Simulation summary

With r²SCAN, we obtain for ordered Mg0.5Zn0.5S (P3m1, No. 156) (+2.4% biaxial strain in the (0001) plane, other dimensions held) an energy relative to the unstrained cell of 11.04 meV/atom and a mean in-plane stress, positive in tension of 3.411 GPa.

With sX-LDA, we obtain for Cr3Si-type RhNb3 a density of states within about 0.4 eV of the Fermi level of 0.701 states/eV per atom.